Computed values

amorphous MgSiO3, reaction Si-O + HCl → Si-Cl + H-O of one molecule with one Si-O bond, at one 1.73 Å bond picked as typical, with the attacked Si bonded to 4 O, and the leaving O to 2 Si and 1 Mg at angles of 120° and 132° to the bond, in the product / r2SCAN+rVV10 (remark: a learned potential made the glass; other bonds change too; the molecule falls apart with no barrier) / Bader charge of the attacked Si: 3.15 e / Bader charge of the leaving O: -1.52 e / Bader charge of the molecule's Cl: -0.82 e / Bader charge of the transferred H: 0.68 e
reaction SiH3N(CH3)2* → SiH2N(CH3)2* + H* on Si-terminated PtSi(011) (axes b < a < c) precovered with 3.8 CH3 per nm², supercell area of 1.58 nm² / r2SCAN+rVV10//rev-vdW-DF2 (remark: the same calculation in rev-vdW-DF2 missed its lab check on clean surfaces' barriers) / activation barrier from the adsorbed reactant: 0.39 eV / energy of the transition state less that on the clean surface, both relative to the gas: 0.44 eV
amorphous In-Ga-Zn-O (In:Ga:Zn = 3:2:1), H atom (of a hydroxyl; nearest O at 0.973 and 2.23 Å; its O has Ga at 1.93 Å (which has 4 O), In at 2.33 Å (6 O), In at 2.60 Å (6 O)) at interstitial H (charge +1; as a hydroxyl; nearest metals Ga at 2.4 Å, Zn at 2.7 Å, In at 2.7 Å, Ga at 2.8 Å and In at 3.2 Å) / HSE06 on r2SCAN geometries (remark: such values missed their lab check, which had only other elements; a learned potential made the glass) / quadrupole coupling C_Q of ²H: 0.279 MHz / field-gradient asymmetry η: 0.04
2-atom W nanocluster on the Si(100)-(2×1) surface whose dimer atoms are each terminated by one Cl, best structure found, including reacted configurations / r2SCAN+rVV10 (remark: this method missed its lab check; an atom lies within the surface; includes the cost of raising sunken adatoms to the surface; it reacts with the surface, and a lower structure may well be missing) / binding energy per atom against isolated adatoms (positive if bound): 0.78 eV
amorphous Ga2O3, Ga atom (bonded to 4 O; 2.88 Å from the defect) at an O vacancy (charge +2; the missing O was bonded to 3 Ga; nearest metals Ga at 1.9 Å, Ga at 2.2 Å, Ga at 2.9 Å, Ga at 3.0 Å and Ga at 3.2 Å) / LAK on r2SCAN geometries (remark: such values missed their lab check; a learned potential made the glass; includes a lasting rearrangement of the glass) / quadrupole coupling C_Q of ⁷¹Ga: -7.2 MHz
gaseous WCl5(SH), name: pentachloro(sulfanyl)tungsten / binary-encounter-Bethe (BEB) theory on G0W0 levels//ωB97X-D3(BJ) (remark: not checked against measurements) / total electron-impact ionization cross section at 100 eV: 25.1 Å² / total electron-impact ionization cross section at 200 eV: 19.3 Å² / total electron-impact ionization cross section at 500 eV: 11.0 Å² / total electron-impact ionization cross section at 1000 eV: 6.57 Å²
ZrO2 in the polar orthorhombic Pca2_1 structure with Sr replacing 3.12% of the cations and O vacancies on 1.56% (compensating) and 3.12% (uncompensated) of the O sites, 0 GPa, Zr31SrO61 quasirandom supercell, single configuration / r2SCAN+rVV10 (remark: not checked against measurements) / lattice constant a: 5.279 Å / lattice constant b: 5.064 Å / lattice constant c: 5.093 Å
F-terminated m-HfO2(-111) (18.3 F nm⁻²), surface Hf atom (bonded to 5 F and 2 O, and to O of the adsorbate; 1.2 Å below the adsorbate-free surface's top heavy atom) beside adsorbed atomic O, coverage = 0.76/nm2 / r2SCAN ΔSCF on r2SCAN+rVV10 geometries (remark: its lab check passed, but had no case like this; the surface is metastable, as it has a lower form; its calibration, in a metal, may not carry over; a bond of the surface opens; less sure for a transition metal in a compound) / core-level Hf 4f7/2 binding energy (from the vacuum level of the adsorbate-free surface, calibrated to one measured line): 25.34 eV
a-Ga-Zn-O (cation ratio Ga:Zn = 2:1), O atom (bonded to 2 Ga and 1 Zn; 2.62 Å from the defect) at an O vacancy holding one H (charge -1; as H on metal; the missing O was bonded to 2 Ga and 1 Zn; nearest metals Ga at 1.4 Å, Zn at 1.8 Å, Ga at 2.2 Å, Ga at 3.1 Å and Ga at 3.2 Å) / DFT (r2SCAN) (remark: not checked against measurements; a learned potential made the glass; metals trap two of the electrons; without the cell's charged background, about 0.2 eV higher per unit of positive charge; with the core hole its sign may differ) / initial-state O 1s binding-energy shift (relative to its element's mean in the defect-free film): 0.03 eV / initial-state O 1s binding-energy shift (relative to the same atom without the defect): 0.03 eV
gas-phase dissociative ionization e⁻ + Htriaz → (CH3)2CHNHNNC(CH3)2 + H⁺ + 2 e⁻, parent molecule: 1,3-diisopropyltriazene / CCSD(T)//ωB97X-D3(BJ) / thermochemical threshold energy at 0 K: 16.94 eV
HBr* dissociation to Br* + H* on Si-terminated tetragonal WSi2(112) at a preadsorbed Br density of 6.4 nm⁻², supercell area of 1.24 nm² / rev-vdW-DF2 (remark: this method missed its lab check on clean surfaces' barriers; the layer has a lower arrangement that the search missed; the surface itself rearranges) / energy of the transition state relative to the gas-phase reactant: 0.24 eV / energy of the transition state less that on the clean surface, both relative to the gas: 0.54 eV
amorphous InGaZnO4 (cooled at 3 K/ps), O atom (bonded to 1 In, 1 Ga and 2 Zn at 1.88 to 2.20 Å), defect-free, quenched sample 6 / LAK on r2SCAN geometries (remark: such values missed their lab check; a learned potential made the glass) / quadrupole coupling C_Q of ¹⁷O: 1.50 MHz
Mo(CH2CHCH2)4 on the (110) surface of molybdenum precovered with 9.1 NH species per nm², supercell area of 1.75 nm² / optB88-vdW//rev-vdW-DF2 (remark: the same calculation in rev-vdW-DF2 missed its lab check on clean surfaces; the layer rearranges into a higher form than its reference, and a lower one may exist; the layer has a lower arrangement that the search missed) / adsorption energy (negative if bound): -1.20 eV / change in adsorption energy from the clean surface (positive if weaker): 0.96 eV
Al/Sc-terminated Al3Sc(111) with adsorbed Al(C2H5)2I / rev-vdW-DF2 (remark: this method missed its lab check on binding energies; an adsorbate has partly split; some starts fell apart, so it may be short-lived) / harmonic free energy of adsorption at 10 Pa (400 °C): -0.09 eV
Ti2AlN (P6_3/mmc, hexagonal), V_Al–B complex / PBEsol on rescaled r2SCAN geometries (remark: not checked against measurements) / log10 of the vacancies per host atom needed to trap half of the B (100 °C): -28.8 / log10 of the vacancies per host atom needed to trap half of the B (400 °C): -16.8 / log10 of the vacancies per host atom needed to trap half of the B (800 °C): -11.3
gas-phase ligand exchange NbH3Cp2 + Al(CH3)3 → NbH3(CH3)Cp + Al(CH3)2Cp / transition-state theory with Eckart tunneling on ωB97M-V//ωB97X-D3(BJ) (remark: not checked against measurements; one step's saddle wasn't found in DFT) / log10 of the rate constant in cm³ molecule⁻¹ s⁻¹ (100 °C, high-pressure limit): -37.5 / log10 of the rate constant in cm³ molecule⁻¹ s⁻¹ (200 °C, high-pressure limit): -32.6 / log10 of the rate constant in cm³ molecule⁻¹ s⁻¹ (300 °C, high-pressure limit): -29.5 / log10 of the rate constant in cm³ molecule⁻¹ s⁻¹ (400 °C, high-pressure limit): -27.3
the reaction Ir(CH2CHCH2)3* → Ir(CH2CHCH2)2* + CH2CHCH2* on Ir(211) precovered with 5.5 H per nm², 1.82 nm² cell / optB88-vdW//rev-vdW-DF2 (remark: the same calculation in rev-vdW-DF2 missed its lab check on clean surfaces' barriers) / activation barrier from the adsorbed reactant: 0.23 eV / energy of the transition state less that on the clean surface, both relative to the gas: 2.00 eV
a-Ga-Zn-O (cation ratio Ga:Zn = 1:1), Zn atom (bonded to 4 O; 3.63 Å from the defect) at an O vacancy (charge +2; the missing O was bonded to 2 Ga and 1 Zn; nearest metals Ga at 1.9 Å, Zn at 2.0 Å, Ga at 2.7 Å, Ga at 3.3 Å and Zn at 3.4 Å) / DFT (r2SCAN) (remark: not checked against measurements; a learned potential made the glass; without the cell's charged background, about 0.2 eV higher per unit of positive charge; with the core hole its sign may differ) / initial-state Zn 1s binding-energy shift (relative to its element's mean in the defect-free film): -0.27 eV / initial-state Zn 1s binding-energy shift (relative to the same atom without the defect): -0.38 eV
amorphous In-Ga oxide (In:Ga = 1:2), O atom (bonded to 3 In; 3.01 Å from the defect) at an O vacancy holding one H (charge +1; as H on metal; the missing O was bonded to 3 Ga; nearest metals Ga at 1.6 Å, Ga at 2.8 Å, Ga at 2.9 Å, In at 3.1 Å and Ga at 3.5 Å) / LAK on r2SCAN geometries (remark: such values missed their lab check; a learned potential made the glass) / quadrupole coupling C_Q of ¹⁷O: 5.28 MHz
ZnF2(101) surface, reaction Zn(CH3)2* → Zn vacancy + Zn(CH3)2(g) at a top Zn atom (originally bonded to 5 F), 1.32 nm² supercell / RPBE//r2SCAN+rVV10 (remark: not checked against measurements; a state may be metastable) / desorption energy of the etch product: -0.09 eV
W at the coincidence interface of Cu(111) with two sheets of graphene, one solute atom per 0.66 nm², matched at 12:13 surface cells, rotated by 16.1°, graphene strained by -1.5% and -1.5% / RPBE+D4 (remark: the same calculation in r2SCAN missed its lab check; an idealized interface, with no sites tried inside the graphene) / Rice-Wang change in the work of separation per solute atom (negative if embrittling) (solute on the Cu fracture surface): 0.05 eV
CuAu-ordered GaAlAs2 (P-4m2, tetragonal), cerium substitutional on gallium, chemically ordered alloy / G0W0@r2SCAN + r2SCAN relaxation energies (remark: less sure for a partly filled d or f shell; a doubtful quasiparticle; not converged with the cell's size; not checked against measurements) / transition level above valence band (+1/0): 0.29 eV
gaseous Ge(OH)(iPr-amd)⁻, doublet, rearranged, anion of: (N,N'-diisopropylacetamidinato)(hydroxo)germanium / ωB97X-D3(BJ) (remark: the ion is at best metastable) / zero-point energy: 7.004 eV
zinc telluride (ZnTe), nitrogen substitutional on tellurium, minimum-energy configuration at every charge state / DFT (r2SCAN) (remark: not checked against measurements) / isotropic principal value of the elastic dipole (positive if it expands the crystal) (charge -1, Fermi level at the valence band top): -15.1 eV
gaseous ZrCp(NMe2)3, name: (cyclopentadienyl)tris(dimethylamido)zirconium / G0W0@ωB97X-D3(BJ)//ωB97X-D3(BJ) (remark: not checked against measurements) / binding energy of occupied level 13 (counted from the highest, with levels of like energy grouped): 15.0 eV / binding energy of occupied level 14 (counted from the highest, with levels of like energy grouped): 15.3 eV / binding energy of occupied level 15 (counted from the highest, with levels of like energy grouped): 15.6 eV / binding energy of occupied level 16 (counted from the highest, with levels of like energy grouped): 17.4 eV / binding energy of occupied level 17 (counted from the highest, with levels of like energy grouped): 17.9 eV / binding energy of occupied level 18 (counted from the highest, with levels of like energy grouped): 19.4 eV
otherwise clean GaP(110), reaction AsH2C(CH3)3(g) + CH3* → AsHC(CH3)3* + CH4(g) (exchange with a surface group; the molecule's H atom bonds to the surface group's C atom, and the rest of the molecule stays on the surface) at a surface Ga atom, a neighbouring P bears H, 1.25 nm² cell / RPBE//r2SCAN+rVV10 (remark: not checked against measurements) / activation barrier (from the adsorbed state): 1.74 eV / transition-state energy (relative to the separated reactants): 1.64 eV / reverse barrier (from the adsorbed products): 1.76 eV
F-43m 3C-SiC with O impurities filling 6.25% of the Si sites (N_O = 3.0×10²¹ cm⁻³), ordered uncharged dopants of point symmetry mm2, r2SCAN-optimized lattice of the undoped material, spin-orbit effects ignored / HSE06 on r2SCAN geometries (remark: not checked against measurements) / dopant scattering potential for electrons (rms matrix element times cell volume, between states 1.44 Å⁻¹ apart and 0.00 eV from the band edge): 28 eV Å³
N diffusion along the coincidence interface of Rh(111) with bcc Ta(110), heterointerface cell of 6:5 surface cells at 19.5°, Ta lattice strained to fit by -0.4% and -2.4% / RPBE (remark: the same calculation in r2SCAN missed its lab check; an idealized interface; the defect probably lies lower away from the interface; a lower state lies just beyond the searched zone) / energy of the interstitial N above the most stable state of N there: 0.00 eV
substitutional Ni replacing one N atom at a depth of 0.8 Å beneath the N-terminated ε-TaN(10-11) surface, Ni displaced from the lattice site after relaxation / r2SCAN+rVV10 on rescaled rev-vdW-DF2 geometries (remark: the same calculation in rev-vdW-DF2 missed its lab check on pure metals) / substitution energy (Ni taken from ferromagnetic solid Ni, N returned to gaseous NH3 minus 3/2 H2): 2.02 eV / segregation energy (from the like site 4.8 Å deep, negative if this site is favored): -3.91 eV
rutile germanium dioxide (P4_2/mnm, tetragonal), scandium substitutional on germanium, charge 0, spin 1/2, about Cs symmetry, nucleus: Sc with 6 O at 1.96 to 2.16 Å, part of the defect, 2.16 Å from the atom with the most spin / r2SCAN on HSE06 geometries (remark: not checked against measurements) / quadrupole coupling eQVzz/h of ⁴⁵Sc: -21.6 MHz
amorphous In-Ga-Zn-O (In:Ga:Zn = 2:1:3), O atom (bonded to 3 In and 1 Zn; 3.15 Å from the defect) at an O vacancy (charge 0; the missing O was bonded to 2 In and 1 Zn; nearest metals In at 2.0 Å, Zn at 2.3 Å, In at 2.6 Å, Zn at 2.6 Å and In at 3.0 Å) / DFT (r2SCAN) (remark: such values missed their lab check; a learned potential made the glass; it may ionize in a larger cell) / quadrupole coupling C_Q of ¹⁷O: 2.91 MHz / field-gradient asymmetry η: 0.61
perovskite-structured KNbO3, (110) film, in-plane biaxial strain of +2%, s.g. Cm, pseudocubic lattice vectors a ≤ b, one domain, T = 0 K, at fixed strain / r2SCAN+rVV10 with PBEsol's Born charges and ε∞ (remark: this method missed its lab check; functionals disagree over twofold along one direction; functionals give different space groups; the cell is polar, so this may be a frozen ferroelectric's response; one mode may be slightly unstable) / mean static permittivity: 32.2 / static permittivity normal to the film: 41.4 / static permittivity along a: 37.8 / static permittivity along b: 37.8 / static permittivity along c: 20.9